With DFT-PBEsol, we obtain for an O(F) center (site 5 of 6) in monoclinic NaAgF2 (No. 6) (with 8.33% oxygen) a total spin moment per cell of 0.998 Bohr magnetons and a maximum local spin moment of 0.381 Bohr magnetons. Calculations on Ge substituting for N (next to 3 Al and 1 Sc) in ScAlN2 (P3m1) (1 in 18) with DFT-PBE yield a total spin moment per cell of 1 Bohr magnetons and a maximum local spin moment of 0.183 Bohr magnetons. Calculations on a B(C) center (site 7 of 8) in rhombohedral SnSi7C8 (No. 160) (with 3.12% boron) with DFT-r2SCAN (remark: doubtful) yield a total spin moment per cell of 0.250 Bohr magnetons and a maximum local spin moment of 0.044 Bohr magnetons. With AM05, we obtain for N substituting for O (site 1 of 3) in CaFeSi2O6 (C2/c) (4.17% N) a total spin moment per cell of 17 Bohr magnetons and a maximum local spin moment of 3.754 Bohr magnetons. Calculations on a Ga(Sn) center in rhombohedral Mg2SnSiO6 (No. 146) (1-in-4 replacement) with DFT-r2SCAN yield a total spin moment per cell of 1 Bohr magnetons and a maximum local spin moment of 0.107 Bohr magnetons. With DFT-PBEsol, we obtain for a F(O) center (site 1 of 2) in rhombohedral YScO3 (yttrium scandate) (No. 155) (1-in-18 replacement) a total spin moment per cell of 0.970 Bohr magnetons and a maximum local spin moment of 0.151 Bohr magnetons. With DFT-PBEsol, we obtain for a neutral V(Lu) center in rhombohedral LuAl3O6 (No. 146) (calculated in a cell of 40 atoms) a total spin moment per cell of 3 Bohr magnetons and a maximum local spin moment of 0.382 Bohr magnetons. With PBE+D3(BJ), we obtain for In substituting for Sn in Sn2SiGeC4 (P-4m2) (1 in 8) (remark: doubtful) a total spin moment per cell of 0.000 Bohr magnetons and a maximum local spin moment of 0.000 Bohr magnetons. Calculations on a Sr(Cs) center (7-fold site) in monoclinic Cs2SnSe3 (No. 12) (with 25% strontium) with DFT (LDA) (remark: doubtful) yield a total spin moment per cell of 0.231 Bohr magnetons and a maximum local spin moment of 0.035 Bohr magnetons. Calculations on a neutral V(Ni) center in Ruddlesden–Popper potassium tetrafluoronickelate (calculated in a cell of 28 atoms) with WC yield a total spin moment per cell of 0.000 Bohr magnetons and a maximum local spin moment of 1.366 Bohr magnetons. With DFT-HSE06, we obtain for a neutral C vacancy (next to 4 Ge) in GeSiC2 (P3m1) (under -1% of biaxial strain in the (0001) plane, 32-atom cell) (remark: doubtful) a total spin moment per cell of 0.500 Bohr magnetons and a maximum local spin moment of 0.146 Bohr magnetons. With r²SCANh, we obtain for a Mg(Si) center (site 4 of 4) in rhombohedral GeSi4 (No. 166) (with 4.17% magnesium) (remark: doubtful) a total spin moment per cell of 0.500 Bohr magnetons and a maximum local spin moment of 0.072 Bohr magnetons. Calculations on a neutral V(Bi) center in rhombohedral BiSbTe3 (No. 160) (calculated in a cell of 35 atoms) with r²SCAN+D4 (remark: doubtful) yield a total spin moment per cell of 0.172 Bohr magnetons and a maximum local spin moment of 0.020 Bohr magnetons. Calculations on a neutral H(i) center in rutile titania (calculated in a cell of 24 atoms) with DFT-PBEsol (remark: doubtful) yield a total spin moment per cell of 0.349 Bohr magnetons and a maximum local spin moment of 0.055 Bohr magnetons. With WC, we obtain for a neutral V(Sr) center in rhombohedral BaSr2P2O8 (No. 166) (calculated in a cell of 26 atoms) a total spin moment per cell of 2 Bohr magnetons and a maximum local spin moment of 0.302 Bohr magnetons. With WC, we obtain for a neutral V(Cd) center in stannite CCdTS (No. 121) (calculated in a cell of 32 atoms) (remark: doubtful: the moment doesn't fit the electron count, so bands are partly filled on this k-mesh) a total spin moment per cell of 0.791 Bohr magnetons and a maximum local spin moment of 0.045 Bohr magnetons. Calculations on a neutral V(Cd) center (site 2 of 2) in monoclinic Cd2SeSO8 (No. 6) (calculated in a cell of 24 atoms) with DFT-PBE yield a total spin moment per cell of 2 Bohr magnetons and a maximum local spin moment of 0.321 Bohr magnetons. Calculations on a neutral V(Ba) center in tetragonal Ba2ZrSnO6 (No. 123) (calculated in a cell of 30 atoms) with DFT-PBE (remark: doubtful: the moment doesn't fit the electron count, so bands are partly filled on this k-mesh) yield a total spin moment per cell of 1.21 Bohr magnetons and a maximum local spin moment of 0.112 Bohr magnetons. With rVV10, we obtain for Sb substituting for Te (site 6 of 6) in Mo2SeTe3 (P3m1) (1 in 18) (remark: doubtful: the moment doesn't fit the electron count, so bands are partly filled on this k-mesh) a total spin moment per cell of 0.550 Bohr magnetons and a maximum local spin moment of 0.072 Bohr magnetons. With r²SCAN+rVV10, we obtain for a neutral V(B) center in rhombohedral YScB2O6 (No. 148) (calculated in a cell of 40 atoms) a total spin moment per cell of 3 Bohr magnetons and a maximum local spin moment of 0.552 Bohr magnetons. Calculations on a neutral V(Se) center (site 1 of 3) in a sheet of Sb4SSe5 (calculated in a cell of 20 atoms) with DFT-PBE (remark: doubtful) yield a total spin moment per cell of 0.181 Bohr magnetons and a maximum local spin moment of 0.055 Bohr magnetons. With revPBE+D3(BJ), we obtain for a neutral Se(Sb) center (site 3 of 3) in monoclinic BiSb3Se2Te4 (No. 8) (calculated in a cell of 30 atoms) (remark: doubtful) a total spin moment per cell of 0.084 Bohr magnetons and a maximum local spin moment of 0.028 Bohr magnetons. Calculations on a Bi(S) center (next to 4 Zn) in rhombohedral Cd2HgZn2S5 (No. 160) (with 6.67% bismuth) with DFT-PBE yield a total spin moment per cell of 1.009 Bohr magnetons and a maximum local spin moment of 0.274 Bohr magnetons. Calculations on a neutral V(P) center (site 4 of 4) in triclinic Al3P2As (No. 1) (calculated in a cell of 24 atoms) with DFT-PBE (remark: doubtful: the moment doesn't fit the electron count, so bands are partly filled on this k-mesh) yield a total spin moment per cell of 0.777 Bohr magnetons and a maximum local spin moment of 0.054 Bohr magnetons. With DFT-PBEsol, we obtain for a Sb(Te) center (site 4 of 5) in monoclinic Cd2Mn3Te5 (No. 8) (1-in-15 replacement) (remark: not the ground state) a total spin moment per cell of 43.99 Bohr magnetons and a maximum local spin moment of 4.284 Bohr magnetons. With DFT-r2SCAN, we obtain for Ir substituting for Pt in Cs2PtC2 (P-3m1) (1 in 6) (remark: doubtful) a total spin moment per cell of 0.999 Bohr magnetons and a maximum local spin moment of 0.570 Bohr magnetons. With optB88-vdW, we obtain for a neutral V(O) center (site 2 of 3) in tetragonal KLaTi2O6 (No. 123) (calculated in a cell of 40 atoms) (remark: doubtful) a total spin moment per cell of 0.447 Bohr magnetons and a maximum local spin moment of 0.048 Bohr magnetons. Calculations on a Cl(O) center in calcite (calcium carbonate) (1-in-24 replacement) with r²SCAN+rVV10 yield a total spin moment per cell of 1 Bohr magnetons and a maximum local spin moment of 0.213 Bohr magnetons. Calculations on a Cl(S) center in antifluorite lithium sulphide (No. 225) (with 5% chlorine) with DFT-PBEsol (remark: doubtful) yield a total spin moment per cell of 0.112 Bohr magnetons and a maximum local spin moment of 0.001 Bohr magnetons. With DFT-PBE, we obtain for a Ga(Mg) center in trigonal SrMg2FeH8 (No. 164) (1-in-6 replacement) (remark: doubtful) a total spin moment per cell of 0.468 Bohr magnetons and a maximum local spin moment of 0.095 Bohr magnetons. With HSEsol, we obtain for a S(N) center (site 2 of 2) in monoclinic ScAl5N6 (No. 12) (1-in-18 replacement) (remark: doubtful) a total spin moment per cell of 0.250 Bohr magnetons and a maximum local spin moment of 0.114 Bohr magnetons. Calculations on a neutral Ga(N) center (next to 1 Al and 3 Ga) in orthorhombic GaAl2N3 (No. 36) (calculated in a cell of 24 atoms) with DFT-PBEsol (remark: doubtful: the moment doesn't fit the electron count, so bands are partly filled on this k-mesh) yield a total spin moment per cell of 0.917 Bohr magnetons and a maximum local spin moment of 0.241 Bohr magnetons.